{"compound": "Al3Nb", "space_group": "#139", "system": "D0₂₂, ideal tension in [101], relaxed transverse and shear stresses", "method": "r²SCAN", "initial modulus of elasticity [GPa]": 272}
{"compound": "low-cristobalite SiO2(101) carrying 4.9 single (Q³) SiOH groups per 100 Å²", "system": "reaction Sn-O-H* + SiCl4 → Sn-O-SiCl3* + HCl (next cycle's ligand exchange; following O-H* + SnCl4 → O-SnCl3* + HCl and then O-SnCl3* + H2O → O-SnCl2(OH)* + HCl and then O-SnCl2(OH)* + H2O → O-SnCl(OH)2* + HCl and then O-SnCl(OH)2* + H2O → O-Sn(OH)3* + HCl; the grafted Sn is bonded to one O and one OH of the surface), A_cell = 1.63 nm²", "method": "transition-state theory on HSE06-D3(BJ)//r2SCAN+rVV10", "remark": "r2SCAN+rVV10 missed its lab check on barriers; a higher saddle may lie on the way; the starting surface has a lower form", "log10 surface reaction rate constant (s⁻¹, from the adsorbed state, 300 °C)": 7.1, "log10 surface reaction rate constant (s⁻¹, from the adsorbed state, 400 °C)": 7.7}
{"compound": "amorphous multicomponent oxide with In, Ga and Zn cations in a mole ratio of 2:3:1", "system": "Ga atom (bonded to 4 O; 3.37 Å from the defect) at interstitial H (charge -1; as a hydroxyl; nearest metals Zn at 2.4 Å, Zn at 2.5 Å, In at 2.6 Å, Ga at 2.9 Å and Ga at 3.3 Å)", "method": "r²SCAN", "remark": "such values missed their lab check; a learned potential made the glass; metals trap two of the electrons, and in HSE06 such forms are almost never as stable as charge +1; includes a lasting rearrangement of the glass", "nuclear quadrupole coupling constant C_Q of ⁷¹Ga [MHz]": 22.8, "asymmetry parameter η of the electric field gradient tensor": 0.45}
{"compound": "Mo(211) slab, initially bare, with S surface coverage of 4.1 atoms per square nanometre", "system": "reaction 1/2 S2(g) → S(surface), 0.97 nm² slab cell", "method": "rev-vdW-DF2//r2SCAN+rVV10", "remark": "r2SCAN+rVV10 missed its lab check; r2SCAN+rVV10's magnetism here may be an artefact", "average reaction energy from zero to this coverage [eV]": -3.63, "mean reaction energy between 2.1 nm⁻² and this coverage [eV]": -3.68}
{"compound": "ZrHfO4", "space_group": "#7", "system": "C replacing O, at an O site coordinated by 1 Hf and 2 Zr (mean distance 2.11 Å), magnetic moment 1 μB in charge state +1 and 0 μB in charge state 0, metastable configuration in charge state +1", "method": "DD-r2SCAN + one-dimensional multiphonon theory with HSE06 coupling", "remark": "one charge is never the lowest (negative U); other routes probably dominate; depends on where the coupling is taken; such values missed their lab check badly, and real capture can be far faster", "direct nonradiative multiphonon electron capture cross section at room temperature, initial charge state +1 [cm²]": 1.7e-21}
{"compound": "N substituting for O near the a-SiO2/a-InGaZnO4 interface", "system": "2.5 Å deep in the a-InGaZnO4 layer measured from interface 1, bonded to 1 Ga, 1 In and 1 Zn", "method": "r²SCAN", "remark": "one site in one model; a nearby site is lower; a lower state of another sort isn't counted; includes a wider rearrangement of the stack; not converged with the cell's size; the same calculation in HSE06 missed its lab check", "effective correlation energy U (negative for negative-U behavior), charge state +2 [eV]": 1.08}
{"compound": "reaction Ru(cymene)(chd)* → Ru(cymene)* + chd* on Ru(0001) precovered with 5.7 CO per nm²", "system": "1.59 nm² cell, chd: 1,3-cyclohexadiene, cymene: p-cymene", "method": "rev-vdW-DF2", "remark": "this method missed its lab check on clean surfaces' barriers; the barrier may be too high, as the path starts above the reactants' lowest state; the path may rise further; only an estimate, as no saddle converged", "transition-state energy relative to the adsorbed reactant [eV]": 1.56}
{"compound": "monoclinic ZrO2", "space_group": "#14", "system": "Pd replacing Zr, total magnetic moment 1 μB for q = -1 and 0 μB for q = -2, metastable configuration at q = -1", "method": "HISS", "remark": "such values missed their lab check", "vertical emission energy for radiative electron capture at charge state -1 [eV]": 2.31, "vertical photoionization energy for electron emission from charge state -2 [eV]": 4.81}
{"compound": "non-crystalline Ga2O3", "system": "O atom (bonded to 3 Ga; 2.82 Å from the defect) at an O vacancy holding one H (charge +1; as H on metal; the missing O was bonded to 3 Ga; nearest metals Ga at 1.7 Å, Ga at 2.1 Å, Ga at 2.3 Å, Ga at 3.3 Å and Ga at 3.3 Å)", "method": "r²SCAN", "remark": "not checked against measurements; a learned potential made the glass; without the cell's charged background, about 0.2 eV higher per unit of positive charge; with the core hole its sign may differ", "O 1s binding energy shift in the initial-state approximation, relative to the O mean in the pristine film [eV]": -0.25, "initial-state O 1s core-level binding energy shift relative to the same atom in the defect-free structure [eV]": -0.12}
{"compound": "reaction AlH(CH3)2* → Al(CH3)2* + H* on Al-terminated Al3Ta(110) precovered with 8.6 CH3O per nm²", "system": "slab cell with a surface area of 1.4 nm²", "method": "RPBE//rev-vdW-DF2", "remark": "the layer has a lower arrangement that the search missed; the surface itself rearranges; the layer rearranges into a higher form than its reference, and a lower one may exist; the barrier may be too low, as DFT didn't follow the whole path; any barrier to entering the layer is left out", "apparent activation barrier, referenced to the gas-phase reactant [eV]": 1.24}
{"compound": "rhombohedral YOF", "space_group": "R-3m", "system": "interstitial Ag", "method": "r2SCAN with HSE06 band edges", "remark": "a lower state may be missing; less sure for a partly filled d or f shell; the carriers may be the host's own; a charge may not be stable; the host's gap may be too narrow", "ε(+1/+2) − E_v [eV]": 0.92, "E_c − ε(+1/+2) [eV]": 5.72}
{"compound": "a free-standing (100) film of 6 cation layers cut from cubic (fluorite, Fm-3m) CeO2", "system": "with 1 × (O replaced by 2 Cl) on each face per 29 Å² cell", "method": "r2SCAN+rVV10", "remark": "not checked against measurements", "average bond length in cation layer 1 from the surface (averaged over both surfaces) [angstrom]": 2.369, "average bond length in cation layer 2 from the surface (averaged over both surfaces) [angstrom]": 2.347, "average bond length in cation layer 3 from the surface (averaged over both surfaces) [angstrom]": 2.349}
{"compound": "an intermediate of the gas-phase protolysis Co(EtCp)2 + HCl → Co(EtCp)Cl + EtCpH", "system": "doublet, whose only reacting bonds are the old Co-C and the new H-C; EtCpH: 1-ethylcyclopentadiene", "method": "ωB97M-V//ωB97X-D3(BJ)", "remark": "not checked against measurements", "relative enthalpy at 298 K (vs. separated reactants) [kJ mol⁻¹]": 77.8}
{"compound": "a-In-Zn-O (cation ratio In:Zn = 2:1)", "system": "In atom (with a share of the trapped electrons; neighbours O at 2.14, 2.18, 2.21 and 2.33 Å; nearest metal In at 2.94 Å; 1.91 Å from the defect) at an O vacancy (charge 0; the missing O was bonded to 2 In and 1 Zn; nearest metals In at 1.5 Å, In at 1.9 Å, Zn at 2.1 Å, Zn at 3.6 Å and In at 3.6 Å)", "method": "LAK ΔSCF on r2SCAN geometries", "remark": "not checked against measurements; a learned potential made the glass; includes a lasting rearrangement of the glass", "In 3d core-level binding energy shift relative to the In average in the defect-free film [eV]": -0.49}
{"compound": "gaseous Nb(OH)2", "system": "name: dihydroxoniobium", "method": "binary-encounter-Bethe (BEB) theory on G0W0 levels//ωB97X-D3(BJ)", "remark": "not checked against measurements", "k_ion (Maxwellian electrons, k_BT = 2 eV) [m³/s]": 1.1e-15, "k_ion (Maxwellian electrons, k_BT = 3 eV) [m³/s]": 5.4e-15, "k_ion (Maxwellian electrons, k_BT = 5 eV) [m³/s]": 2.4e-14, "k_ion (Maxwellian electrons, k_BT = 10 eV) [m³/s]": 9.1e-14}
{"compound": "GaAlAs2 (P-4m2) doped with silicon to 3.4×10²⁰ cm⁻³ (1.56% of the arsenic sites)", "system": "ordered alloy phase, periodic dopants in the neutral charge state, undoped r2SCAN lattice vectors, spin-orbit effects omitted", "method": "TASK on r2SCAN geometries", "remark": "not checked against measurements", "distance of E_F below the VB edge (undoped host, equal number of holes, jellium countercharge) [eV]": 0.126}